First-principles data

rhombohedral MgCa₄O₅ in R3̄m, rhombohedral by DFT-r2SCAN => magnetic moment per atom 0.00 μ_B/atom
orthorhombic TaAuS₃ in Cmcm, orthorhombic by DFT-r2SCAN => atomic volume 18.6 Å³ per atom
orthorhombic IrTi in Cmcm, orthorhombic by DFT-r2SCAN => ρ_calc 13.04 g/cm³, energy above the lowest-energy combination of other phases 9 meV/atom, cohesion energy 6.85 eV atom⁻¹, N(EF) 0.27 per eV per atom
orthorhombic YAsO₄ in Cmcm, orthorhombic by a search for surface states (r²SCAN) (remark: may differ on a face or cut of like energy) => theoretical extension of empty surface states into the gap from the conduction band edge 0.06 eV, theoretical band gap narrowing due to occupied surface states 0.18 eV, theoretical combined extension of occupied and unoccupied surface states into the gap 0.24 eV
cubic Ta₂Mn₂Cu₃O₁₂ in Pn3̄, cubic, (110) surface by r²SCAN+U (remark: may be polar) => E_surf 1.46 J/m²
TaIrAu in Pnma, (100) surface by DFT-r2SCAN => E_surf 1.84 J/m²
orthorhombic TaLi₃O₄ in Pmn2₁, orthorhombic, (120) surface by DFT-r2SCAN => E_surf 0.57 J/m²
InGaSb2 in I-42d by HSE06+D3 => theoretical bandgap energy 0.83 eV; vs measured: Ga0.5In0.5Sb (alloy, F-43m): band gap = 0.34 eV
tetragonal TaMgCsO₄ in I4̄, tetragonal by PBE0 => DFT-PBE0 energy gap Eg 6.45 eV
triclinic Ti₃Cr₇La₇Ba₃O₃₀ in P1, triclinic by r²SCAN+U => E_f -3.25 eV atom⁻¹
orthorhombic Hf₈N₉ in Immm, orthorhombic by DFT-r2SCAN => atomic volume 12.2 Å³ per atom
rhombohedral In₂Cd₂Se₅ in R3m, rhombohedral by r²SCAN+U+rVV10 => exfoliation energy 33.2 meV/Å^2, exfoliation energy E_exf (dispersion term omitted) 18.1 meV/Å^2
Ta6AlBi in I4/mmm by DFT-r2SCAN => E_f -0.07 eV atom⁻¹
triclinic MoP₂S in P1̄, triclinic by DFT-r2SCAN => bulk modulus K 80 GPa
hexagonal Ir₁₀Co₈Mn₂B in P6̄m2, hexagonal by DFT-r2SCAN => E_f -0.01 eV atom⁻¹
tetragonal BeMg₃S₄ in I4̄2m, tetragonal by a calculation of effective masses (r²SCAN on HSE06's structure, without spin-orbit coupling) => energy separation between the highest and second-highest valence bands at the VBM k-point 0.00 eV